cerium manganese germanide (CeMnGe) (#129) / HSE06 hybrid DFT / density of electronic states g(E) within roughly 0.4 eV on either side of the Fermi level: 0.735 states/eV per atom
intermetallic Hf2TiMnAl3 (#183) / r²SCAN+rVV10 (remark: doubtful) / density of electronic states g(E) within roughly 0.4 eV on either side of the Fermi level: 0.540 states/eV per atom / degree of spin polarisation around EF: 31.84 % / largest local spin magnetic moment μ_spin: 3.385 μ_B / E_mix (ref. Hf2Ti2Al3 and Hf2Mn2Al3, both P6/mmm): -12.44 meV per atom
Ta2NbPt3Al6 (Cmmm) / r2SCAN meta-GGA / density of electronic states g(E) within roughly 0.4 eV on either side of the Fermi level: 0.424 states/eV per atom / maximum zone-centre vibrational frequency of the computational cell: 345.4 cm^-1
intermetallic LiCu3 (#166) / r2SCAN meta-GGA / density of electronic states g(E) within roughly 0.4 eV on either side of the Fermi level: 0.275 states/eV per atom / maximum zone-centre vibrational frequency of the computational cell: 434.9 cm^-1
Re4S5Se3 (#8) / rVV10 (remark: doubtful: the cells may differ in a second way, such as a distortion that only some of them made, so their differences needn't come from the stated change) / density of electronic states g(E) within roughly 0.4 eV on either side of the Fermi level: 0.330 states/eV per atom
CrC4 (P4/mnc) / optB88-vdW / density of electronic states g(E) within roughly 0.4 eV on either side of the Fermi level: 0.373 states/eV per atom / degree of spin polarisation around EF: 33.85 % / largest local spin magnetic moment μ_spin: 2.398 μ_B
Ti6Nb3NiPd2 (Cmmm), +1.12% shear strain between [100] and [001] / BLYP / density of electronic states g(E) within roughly 0.4 eV on either side of the Fermi level: 1.061 states/eV per atom
Cs2ZnCl2F3 (#65) / HSE03 / density of electronic states g(E) within roughly 0.4 eV on either side of the Fermi level: 0.331 states/eV per atom / maximum zone-centre vibrational frequency of the computational cell: 480.4 cm^-1
intermetallic NiAuSn2 (#164) / DFT-LDA / density of electronic states g(E) within roughly 0.4 eV on either side of the Fermi level: 0.431 states/eV per atom
Hf2ZrTe3S2Se (#8) / r²SCAN+D3(BJ)-ATM / density of electronic states g(E) within roughly 0.4 eV on either side of the Fermi level: 0.167 states/eV per atom / E_mix (ref. Hf2ZrS5Se and Hf2ZrTe5Se, both Cm): 12.90 meV per atom
platinum indium fluoride (Pt2InF8) (#12), +2% biaxial strain in the (010) plane / DFT-LDA / density of electronic states g(E) within roughly 0.4 eV on either side of the Fermi level: 0.251 states/eV per atom
Ge2S3Te (Pmn21) / rVV10 / density of electronic states g(E) within roughly 0.4 eV on either side of the Fermi level: 0.255 states/eV per atom
WPO4 (#38) / HSE12s / density of electronic states g(E) within roughly 0.4 eV on either side of the Fermi level: 0.250 states/eV per atom
intermetallic SrZnInCd2 (#5) / r2SCAN meta-GGA / density of electronic states g(E) within roughly 0.4 eV on either side of the Fermi level: 0.444 states/eV per atom / maximum zone-centre vibrational frequency of the computational cell: 183.4 cm^-1
intermetallic Ta4NbMo2 (#65) / DFT (PBEsol) / density of electronic states g(E) within roughly 0.4 eV on either side of the Fermi level: 0.902 states/eV per atom / GH: 51.25 GPa / Hill-averaged Young's modulus: 142.5 GPa / maximum zone-centre vibrational frequency of the computational cell: 321.4 cm^-1 / E_mix (ref. Ta4Nb3 and Ta4Mo3, both P6/mmm): -4.666 meV per atom / isotropic Poisson ratio (VRH): 0.390
Sn3Ge2S10 (#164), on the lattice of Sn3Ge2Se10 / SOGGA / density of electronic states g(E) within roughly 0.4 eV on either side of the Fermi level: 0.198 states/eV per atom
intermetallic ZrTiV10 (#12) / r²SCAN+SOC / density of electronic states g(E) within roughly 0.4 eV on either side of the Fermi level: 1.573 states/eV per atom
Sr2Ag4Ga2SnSi (C2) / optPBE-vdW / density of electronic states g(E) within roughly 0.4 eV on either side of the Fermi level: 0.414 states/eV per atom
intermetallic NbV7Ru4 (#8) / DFT (PBEsol) / density of electronic states g(E) within roughly 0.4 eV on either side of the Fermi level: 0.836 states/eV per atom / GH: 108.2 GPa / Hill-averaged Young's modulus: 283.8 GPa / maximum zone-centre vibrational frequency of the computational cell: 344.5 cm^-1 / E_mix (ref. V2Ru and Nb2Ru, both I4/mmm): 24.53 meV per atom / isotropic Poisson ratio (VRH): 0.311
Cu2GeSeTe2 (Cmc21) / DFT-LDA / density of electronic states g(E) within roughly 0.4 eV on either side of the Fermi level: 0.311 states/eV per atom
intermetallic Nb9Fe2Ru (#12), +1% biaxial strain in the (001) plane / optB88-vdW / density of electronic states g(E) within roughly 0.4 eV on either side of the Fermi level: 0.848 states/eV per atom
VW (Cmmm) / mBEEF / density of electronic states g(E) within roughly 0.4 eV on either side of the Fermi level: 0.905 states/eV per atom
ruthenium germanide (Ru5Ge) (#10) / HSEsol / density of electronic states g(E) within roughly 0.4 eV on either side of the Fermi level: 0.734 states/eV per atom
WRe3S6Te2 (#156) / DFT (PBEsol) / density of electronic states g(E) within roughly 0.4 eV on either side of the Fermi level: 0.608 states/eV per atom / degree of spin polarisation around EF: 4.74 % / largest local spin magnetic moment μ_spin: 0.220 μ_B